Task: estimate the optPBE-vdW result for L12 Rh$_{3}$Ta [Pm$\bar{3}$m].
Answer: DOS within ~0.2 eV of E$_{F}$ 0.540 states/eV per atom and Fermi-surface average of v$_{F}$ 5.286 10⁵ m/s

Q: What does DFT-PBEsol give for MgCuP [P-62m]?
A: The formation energy is -0.46 eV/atom.

Q: What does EAM (force field) give for the AgPd$_{2}$W (110) surface [P4/mmm] (7.9 Å film)?
A: The surface formation energy is 1.60 J m⁻².

Q: What does TM give for a sulfur dopant on a selenium site (S$_\text{Se}$) (site 2 of 2) in ordered In$_{0.5}$Al$_{0.5}$Se [Cc] (1 in 16) (remark: doubtful: it includes the strain energy of another functional's geometry)?
A: The substitution energy E$_{sub}$ is -0.39 eV.